| formula | space group | system | theory | remark | result | expt. |
|---|---|---|---|---|---|---|
| Mo3Sb2 | R-3m | at 3 GPa | r2SCAN meta-GGA | - | cell parameter a 5.749 Å; lattice parameter c 20.09 Å; mass per unit volume 9.206 g/cc; average nearest-neighbour interatomic distance 2.743 Å; minimum first-shell coordination distance d_min of Mo 2.684 Å; maximum distance from Mo to its first-shell neighbors 3.028 Å | - |
| ordered Hf0.75Zr0.25N | Imm2 | -1% uniaxial strain along [010] | r2SCAN meta-GGA | - | D(E) averaged from about 0.2 eV below to about 0.2 eV above E_F 0.222 states/eV per atom; strain energy 2.025 meV/atom; axial stress under uniaxial loading (tensile positive) -5.492 GPa | - |
| LuTlNi6O8 | Pm-3 | - | PBE+U | - | largest on-site spin moment 1.540 μ_B | - |
| L12 FePt3 | Pm-3m | - | WC | not the ground state | D(E) averaged from about 0.2 eV below to about 0.2 eV above E_F 1.105 states/eV per atom; spin polarisation near the Fermi level -37.93 %; largest on-site spin moment 3.264 μ_B | ordered moment 3.3 μB (Cu3Au type, for Fe, 0 K, saturation moment) |
| Cr3AlB4 | Pmmm | -1.5% uniaxial strain along [010] | r2SCAN meta-GGA | - | D(E) averaged from about 0.2 eV below to about 0.2 eV above E_F 0.402 states/eV per atom | - |
| ZrSeTe | - | sheet, +2% uniaxial strain in its plane, at right angles to a shortest lattice vector | WC | - | D(E) averaged from about 0.2 eV below to about 0.2 eV above E_F 0.246 states/eV per atom | - |
| ordered In0.25Ga0.25Al0.5N | I-4 | at 10 GPa | r2SCAN meta-GGA | - | relative permittivity ε_r (electronic contribution, averaged over directions) 5.036 | - |
| ordered Ge0.25Si0.75 | P-4m2 | +3% biaxial strain in the (100) plane, other dimensions held | r2SCAN meta-GGA | - | strain energy 25.19 meV/atom; mean in-plane stress σ_∥ (positive = tensile) 6.121 GPa | - |
| indium(III) nitride (InN) | Fm-3m | on the lattice of PrN | DFT (PBE) | doubtful | D(E) averaged from about 0.2 eV below to about 0.2 eV above E_F 0.210 states/eV per atom | - |
| YPb2 | P6/mmm | - | DFT (PBE) | doubtful | total density of states (TDOS) at E_F 0.593 states/eV per atom | - |
| wurtzite Si0.5Ge0.5 | P63mc | - | PET-MAD-S 1.6 (machine-learned potential) | - | bulk modulus B_0 80 GPa | - |
| Pb6Sn2Se3Te5 | Amm2 | -1% biaxial strain in the (001) plane | DFT (PBEsol) | - | cell parameter a 4.398 Å; cell parameter along the b axis 8.794 Å; lattice parameter c 25.13 Å; mass per unit volume 8.051 g/cc; average nearest-neighbour interatomic distance 3.064 Å; minimum first-shell coordination distance d_min of Se 2.995 Å | - |